Calculated properties

According to DD-RSH-CAM with spin-orbit coupling, Cd8Te7Se (F-43m) has a calculated band gap of 1.50 eV.
According to r²SCAN+rVV10, a neutral vacant Te site in In2GeTe (I-42d) has a change in total cell magnetization due to one vacancy of 0.00 μB.